Computed values

According to PET-MAD, by classical dynamics at 300 K, Si2YZr in P21/m, monoclinic (temperature: 1200) has a linear thermal expansion coefficient at 300 K from molecular dynamics with a universal interatomic potential of 10.7 ppm/°C.
At the PET-MAD, by classical dynamics at 300 K level, Ba2P4Ru3Zn in P4/nmm, tetragonal (temperature: 1600) shows a linear thermal expansion coefficient at 300 K from molecular dynamics with a universal interatomic potential of 10.8 ppm/°C.
According to PET-MAD, by classical dynamics at 300 K, AcS2Y in R-3m, rhombohedral (temperature: 1200) has a linear thermal expansion coefficient at 300 K from molecular dynamics with a universal interatomic potential of 11.4 ppm/°C.